Simulation summary

With r2SCAN, we obtain for interstitial N in HfZrO4 (Pc) (an ordered alloy, in its lowest form at each charge) (remark: the same atoms are lower as another defect; not checked against measurements) a relaxation volume ΔV_rel of the -3 charge state, Fermi energy at the valence band edge of 12.0 Å³, a defect relaxation volume in charge state -3 at E_F = E_CBM of 5.8 Å³, a biaxial strain coefficient of the formation energy ((001) plane, tensile strain positive) in charge state -3, Fermi energy at the valence-band maximum of -77 meV/% and a ∂E_form/∂ε for [100] uniaxial loading with free lateral relaxation, tensile strain positive, charge -3, Fermi energy at the VBM of 29 meV/%.

With transition-state theory on HSE06-D3(BJ)//r2SCAN+rVV10, we obtain for the reaction Ge-H* + BuSH → Ge-SBu* + H2 (BuSH = butanethiol) on Si0.5Ge0.5(100)-(2×1), with one H on each dimer atom (1.22 nm² cell, gas at 10 Pa) (remark: r2SCAN+rVV10 missed its lab check on sticking probabilities; one random arrangement of the alloy; with estimated vibrations) a log10 of the net rate per site in s⁻¹ at 150 °C, ignoring competing reactions of -16.1, a log10 of the net rate per site in s⁻¹ at 250 °C, ignoring competing reactions of -13.2, a log10 of the net rate per site in s⁻¹ at 350 °C, ignoring competing reactions of -11.2 and a log10 of the net rate per site in s⁻¹ at 450 °C, ignoring competing reactions of -9.8.

With r2SCAN with HSE06 band edges, we obtain for I on Ge's site in diamond-cubic Ge (Fd-3m) (remark: an unsure finite-size correction; a charge may not be stable; such peaks were too low in GaN; this method missed its lab check on levels) a PL peak position for radiative electron capture by the +2 charge state of 0.49 eV.

With r2SCAN, we obtain for an O atom (bonded to 2 In and 2 Zn; 3.67 Å from the defect) (the lower in shift of 2 such) at interstitial H (charge +1; as a hydroxyl; nearest metals Zn at 2.5 Å, Zn at 2.5 Å, In at 2.8 Å, In at 2.8 Å and Ga at 2.9 Å) in amorphous InGaZnO4 of low density (5.24 g/cm³) (remark: not checked against measurements; a learned potential made the glass; includes a lasting rearrangement of the glass; without the cell's charged background, about 0.2 eV higher per unit of positive charge; with the core hole its sign may differ) an initial-state oxygen 1s core-electron binding energy minus its mean value in the film without defects of -0.61 eV and an initial-state O 1s core-level binding energy shift relative to the same atom in the defect-free structure of -0.12 eV.